DFT results

Crystal & Case & Functional & Remark & Quadrupole coupling C_Q of ¹¹⁵In [MHz] \\
\hline
amorphous phase of In-Ga-Zn-O with 10:1:1 cation stoichiometry & In atom (bonded to 4 O; to 5 O without the defect; 2.14 Å from the defect) at an O vacancy holding one H (charge -1; as H on metal; the missing O was bonded to 3 In; nearest metals Ga at 1.6 Å, In at 2.1 Å, In at 2.1 Å, In at 2.2 Å and In at 3.9 Å) & HSE06 on r2SCAN geometries & such values missed their lab check, which had only other elements; a learned potential made the glass; it may ionize in a larger cell; metals trap two of the electrons, and in HSE06 such forms are almost never as stable as charge +1 & 220 \\